Computed values

DFT (PBEsol) predicts that W<sub>2</sub>MoSi<sub>6</sub>(001) (C222, No. 21) (slab thickness = 13.2 Å) has an E<sub>vac</sub> − E<sub>F</sub> of 4.35 eV.